Within PET-OMAD-S (machine-learned potential), the rhombohedral Ag (11-20) surface (space group R-3m, no. 166) (4.3 Å film) is found to have a surface energy of 1.2 J/m². As measured, Ag (Fm-3m) has a mean surface energy of 1.14 J/m² (crystal-vapor).